First-principles data

| Crystal | System | Theory | Remark | Result |
|---|---|---|---|---|
| gas-phase dissociative ionization e⁻ + Hf(NH2)(NMe2)2 → Hf(NMe2)2⁺ + NH2 + 2 e⁻ | - | B2GP-PLYP-D3(BJ)//ωB97X-D3(BJ) | not checked against measurements | thermochemical onset at 0 K 9.98 eV |
| added chlorine atom in amorphous Ta36Si14N50 | mean over cells, no tunneling | PBEsol + harmonic transition-state theory on rescaled r2SCAN geometries and vibrations | not checked against measurements; a most stable site has a host atom moved to another place, and a lower one may have been missed; the glass itself settled at a site, which makes this unsure; leaves out a cell with no converged saddle; for H in metallic glasses such barriers are mostly above the measured ones; a learned potential made the glass; may be off by several orders of magnitude | log10 of the diffusion coefficient in m²/s at 25 °C -78.5; log10 of the diffusion coefficient in m²/s at 100 °C -64.1; log10 of the diffusion coefficient in m²/s at 400 °C -38.7 |